Calculated properties

Crystal & Space group & Method & Volume per atom [A^3/atom] \\
\hline
Pb5SSe3Te & #107 & PBEsol & 29 \\